At the ωB97M-V//ωB97X-D3(BJ) level, the gas-phase reaction Mo(MeCp)(CO)(NO) + Si(OH)(CH3)(OSiH3)2 → MoH(OSi(CH3)(OSiH3)2)(MeCp)(CO)(NO) (second reactant: a molecular model of a silanol beside a methyl; surface modeled: a low-k organosilicate) (remark: not checked against measurements; the path may end in a higher isomer of the product) shows a heat of reaction ΔH at 298 K of -129.1 kJ/mol, a ΔG_rxn (100 °C, 1 bar) of -45.1 kJ/mol, a ΔG_rxn (200 °C, 1 bar) of -21.7 kJ/mol, a ΔG_rxn (300 °C, 1 bar) of 1.6 kJ/mol and a ΔG_rxn (400 °C, 1 bar) of 24.9 kJ/mol.

At the ωB97M-V//ωB97X-D3(BJ) level, the vapor-phase conversion of Ta(CH3O)2(CH3)3 and Al(CH3)3 into Ta(CH3O)(CH3)4 and Al(CH3O)(CH3)2 by exchange of ligands (remark: not checked against measurements) shows a heat of reaction ΔH at 298 K of 56.5 kJ/mol, a ΔG_rxn (100 °C, 1 bar) of 53.1 kJ/mol, a ΔG_rxn (200 °C, 1 bar) of 51.3 kJ/mol, a ΔG_rxn (300 °C, 1 bar) of 49.3 kJ/mol and a ΔG_rxn (400 °C, 1 bar) of 47.2 kJ/mol.

According to PBE0-D3(BJ)//ωB97X-D3(BJ), the gas-phase abstraction Ru(chd)(CO)3 + Br → Ru(cyclo[CH2CHCHCHCHCH])(CO)3 + HBr (chd: 1,3-cyclohexadiene) (remark: the same calculation in ωB97M-V missed its lab check on transition metals' reaction enthalpies) has a heat of reaction ΔH at 298 K of -4.8 kJ/mol.

According to PW6B95-D3(BJ)//ωB97X-D3(BJ), the gas-phase reaction W(NH2)2Cl4 + NH3 → W(NH2)3Cl3 + HCl (remark: the same calculation in ωB97M-V missed its lab check on transition metals' reaction enthalpies) has a heat of reaction ΔH at 298 K of 16.6 kJ/mol.

According to ωB97M-V//ωB97X-D3(BJ), the gas-phase reaction of Ir(hfac)(CO)2 with CH3OH to give IrH(CH3O)(hfac)(CO)2 (hfac: hexafluoroacetylacetonate) (remark: this method missed its lab check on transition metals' reaction enthalpies) has a heat of reaction ΔH at 298 K of 26.0 kJ/mol, a ΔG_rxn (100 °C, 1 bar) of 90.4 kJ/mol, a ΔG_rxn (200 °C, 1 bar) of 108.1 kJ/mol, a ΔG_rxn (300 °C, 1 bar) of 125.7 kJ/mol and a ΔG_rxn (400 °C, 1 bar) of 143.2 kJ/mol.

According to r2SCAN-D4//ωB97X-D3(BJ), the vapor-phase conversion of RuCl4 and SiH2Cl2 into RuHCl3 and SiHCl3 by exchange of ligands (remark: not checked against measurements; a ground state's spin is unsure) has a heat of reaction ΔH at 298 K of -66.1 kJ/mol.

According to PBE0-D3(BJ)//ωB97X-D3(BJ), the gas-phase ligand exchange Hf(CH3)2Cl2 + Al(CH3)3 → Hf(CH3)3Cl + Al(CH3)2Cl (remark: not checked against measurements) has a heat of reaction ΔH at 298 K of 35.4 kJ/mol.

According to PBE0-D3(BJ)//ωB97X-D3(BJ), Sb(N(CH3)2)3 + OH → Sb(CH3NCH2)(N(CH3)2)2 + H2O (gas-phase abstraction) has a heat of reaction ΔH at 298 K of -115.7 kJ/mol.